- monoclinic AuSBr (space group P21/c, monoclinic), gold-197 Mössbauer spectra: r2SCAN+rVV10 quadrupolar splitting for Au 1.04 mm/s, electric field gradient Vzz at Au 9.62 ×10²¹ V/m², ηQ(Au) 0.30
- monoclinic Mg4IrGe (space group C2/c, monoclinic), iridium-193 Mössbauer spectra: DFT (r2SCAN) quadrupolar splitting for Ir -7.01 mm/s, electric field gradient Vzz at Ir -45.4 ×10²¹ V/m², ηQ(Ir) 0.09
- tetragonal CaSc2Au2 (space group P4/mbm, tetragonal), gold-197 Mössbauer spectra: DFT (r2SCAN) quadrupolar splitting for Au -2.01 mm/s, electric field gradient Vzz at Au -17.3 ×10²¹ V/m², ηQ(Au) 0.79
- CaNiIr2Al4 (space group R-3m), 193Ir Mössbauer spectrum: DFT (r2SCAN) quadrupolar splitting for Ir 0.10 mm/s
- rhombohedral YIrH6 (space group R-3m, rhombohedral), iridium-193 Mössbauer spectra: DFT (r2SCAN) quadrupolar splitting for Ir 0.09 mm/s, electric field gradient Vzz at Ir 0.60 ×10²¹ V/m², ηQ(Ir) 0.00
- tetragonal Hf2Ir2Sn (space group P4/mbm, tetragonal), iridium-193 Mössbauer spectra: DFT (r2SCAN) quadrupolar splitting for Ir -2.40 mm/s, electric field gradient Vzz at Ir -15.2 ×10²¹ V/m², ηQ(Ir) 0.37
- rhombohedral La12RhIr6 (space group R-3, rhombohedral), iridium-193 Mössbauer spectra: DFT (r2SCAN) quadrupolar splitting for Ir -3.77 mm/s, electric field gradient Vzz at Ir -23.4 ×10²¹ V/m², ηQ(Ir) 0.52
- tetragonal AcIrAsO (space group P4/nmm, tetragonal), iridium-193 Mössbauer spectra: DFT (r2SCAN) quadrupolar splitting for Ir -0.16 mm/s, electric field gradient Vzz at Ir -1.06 ×10²¹ V/m², ηQ(Ir) 0.00